Simulation summary

Rh2PtSn [P4/mmm]
functional: DFT-LDA
average DOS within approximately ±0.2 eV of the Fermi level: 0.819 states/eV per atom
⟨vF⟩: 3.547 10⁵ m/s

platinum tin antimonide (Pt5SnSb) [P4/mmm]
functional: r²SCAN+SOC
average DOS within approximately ±0.2 eV of the Fermi level: 0.416 states/eV per atom

niobium germanide (Nb2Ge3) [I4/mmm], in the unit cell of W2Ge3
functional: r²SCAN+SOC
average DOS within approximately ±0.2 eV of the Fermi level: 0.432 states/eV per atom

Ti-Ta-Mg compound TiTaMg2 [P4/mmm]
functional: HISS
average DOS within approximately ±0.2 eV of the Fermi level: 0.405 states/eV per atom
spin polarisation near the Fermi level: 8.81 %
highest spin moment of any atom: 1.497 μB

Sr-Cu compound SrCu2 [P6/mmm], in the unit cell of SrZn2
functional: DFT-LDA
average DOS within approximately ±0.2 eV of the Fermi level: 0.365 states/eV per atom
⟨vF⟩: 7.219 10⁵ m/s

MAX-phase Ti2AlN, +2% [1-100] uniaxial strain, lateral dimensions fixed
functional: TPSS
average DOS within approximately ±0.2 eV of the Fermi level: 0.476 states/eV per atom

V4CN3 [Pmm2]
functional: HSE06 hybrid DFT
average DOS within approximately ±0.2 eV of the Fermi level: 0.436 states/eV per atom

Ti-Ir-Al compound TiIr4Al5 [P4/mmm]
functional: OFR2
average DOS within approximately ±0.2 eV of the Fermi level: 0.295 states/eV per atom

Cu-Ga-Zn compound Cu2GaZn3 [P-4m2]
functional: GAM
average DOS within approximately ±0.2 eV of the Fermi level: 0.369 states/eV per atom

Sr-Ir-Pt-In compound Sr2IrPtIn4 [Amm2], in the unit cell of Sr2CoIrIn4
functional: r2SCAN meta-GGA
average DOS within approximately ±0.2 eV of the Fermi level: 0.469 states/eV per atom

AGSe [R-3m]
functional: WC
average DOS within approximately ±0.2 eV of the Fermi level: 0.078 states/eV per atom

Ni-Tl compound Ni5Tl [Cmmm]
functional: DFT (PBEsol)
average DOS within approximately ±0.2 eV of the Fermi level: 1.452 states/eV per atom
spin polarisation near the Fermi level: -52.06 %
Hill shear modulus: 65.81 GPa
Hill Young's modulus EH: 176.6 GPa
highest spin moment of any atom: 0.335 μB
Poisson's ratio νH in the Hill approximation: 0.342

HfMoS3Te [P3m1], +1.6% biaxial strain in the (0001) plane
functional: r²SCAN+rVV10
average DOS within approximately ±0.2 eV of the Fermi level: 0.322 states/eV per atom
E_strain: 7.210 meV/atom
mean in-plane stress σ∥ (positive = tensile): 3.233 GPa

HfPt2Se5Te [P3m1], -2.4% biaxial strain parallel to (0001)
functional: rVV10
average DOS within approximately ±0.2 eV of the Fermi level: 0.134 states/eV per atom
E_strain: 11.62 meV/atom
mean in-plane stress σ∥ (positive = tensile): -3.199 GPa

Ti-Ru compound TiRu7 [Fm-3m]
functional: r²SCAN+rVV10
remark: doubtful
average DOS within approximately ±0.2 eV of the Fermi level: 1.038 states/eV per atom

iridium tin telluride (IrSnTe4) [C2/m], +4.5% [001] uniaxial strain, lateral dimensions fixed
functional: DFT (PBEsol)
average DOS within approximately ±0.2 eV of the Fermi level: 0.450 states/eV per atom
E_strain: 19.04 meV/atom
uniaxial stress (tension positive): 4.700 GPa